Simulation summary

ordered In₁.₅Al₀.₅O₃ in R3, +1.2% biaxial strain in the (10-10) plane
functional: GGA-PBE
remark: doubtful
hole mass (harmonic mean over directions): 1.615 m_e

Ba₄MoWCr₂O₁₂ in I4/mmm
functional: LDA
remark: not the ground state
volume: 12 Å³/atom

fcc Pd
functional: GGA-PBEsol
remark: doubtful
bulk modulus: 205 GPa
expt.: bulk modulus 187 GPa (fcc, 298 K, annealed)

Pb₃ZrTi₂O₉ (lead zirconium titanium oxide) in Pmm2, +2% biaxial strain in the (100) plane
functional: GGA-PBE
calculated smallest direct gap: 2.216 eV

TiSiC₂ in P6₃mc
functional: PET-OMat-S (machine-learned potential)
elastic constant C44: 42.09 GPa
Poisson's ratio (Hill average): 0.310
longitudinal speed of sound in a polycrystal: 8.861 km/s
transverse speed of sound in a polycrystal: 4.646 km/s
elastic Debye temperature: 677.1 K

Mo₃IrO₈ (molybdenum iridium oxide) in R3̄
functional: GGA-PBE
lattice constant a: 7.055 Å
lattice constant c: 8.639 Å
density: 8.136 g/cm³
mean distance to the nearest neighbour: 2.034 Å
shortest distance from Mo to its first shell of neighbours: 2.031 Å
longest distance from Mo to its first shell of neighbours: 2.040 Å

Al₆PAs₃Sb₂ in Pmm2
functional: PBEsol+D3
remark: doubtful
hole mass (harmonic mean over directions): 0.265 m_e

Ruddlesden–Popper Sr₄V₃O₁₀, +1% biaxial strain in the (001) plane
functional: GGA-PBE
lattice constant a: 3.889 Å
lattice constant c: 28.01 Å
density: 5.201 g/cm³
mean distance to the nearest neighbour: 2.099 Å
shortest distance from O to its first shell of neighbours: 1.918 Å
longest distance from O to its first shell of neighbours: 1.966 Å

ordered Ge₀.₅Si₂.₅N₄ in Pm, -3% biaxial strain in the (001) plane
functional: GGA-PBEsol
longest distance from N to its first shell of neighbours: 1.818 Å
strain normal to the (001) plane: 2.221 %

Pb₃S₂Se in I4/mmm, +1% biaxial strain in the (001) plane, other dimensions held
functional: PET-OMat-S (machine-learned potential)
lowest optical phonon at the zone centre (negative if imaginary): -47.00 cm⁻¹

hexagonal La₂O₃, -0.8% biaxial strain in the (0001) plane
functional: PET-OMat-S+D3(BJ) (machine-learned potential)
energy relative to the unstrained cell: 1.580 meV/atom
mean in-plane stress, positive in tension: -1.898 GPa

ordered Ge₀.₁₈₇₅Si₀.₈₁₂₅ in Pm, -0.75% biaxial strain in the (001) plane
functional: GGA-PBE
lattice constant a: 6.713 Å
lattice constant b: 3.879 Å
lattice constant c: 12.99 Å
density: 2.905 g/cm³
mean distance to the nearest neighbour: 2.370 Å
shortest distance from Ge to its first shell of neighbours: 2.392 Å